Computed values

formula, space group, system, theory, remark, highest phonon wavenumber at q = 0 (without LO–TO splitting) [cm^-1]
MnPd2PtO6, Cmmm, -0.75% biaxial strain in the (001) plane, MACE-MPA-0 (machine-learned potential), without LO-TO splitting, 624